DFT results

asymmetric 43.2° grain boundary (5 -8 4)/(-10 -2 1) (Σ35) in fcc Al by r2SCAN (remark: a lower structure may exist) -> excess volume per area 0.41 Å, shortest Al-Al distance 2.58 Å
the asymmetric 61.9° grain boundary (1 -5 5)/(-7 -1 1) (Σ17) in fcc Ir by r2SCAN -> excess volume per area 0.22 Å, shortest Ir-Ir distance 2.56 Å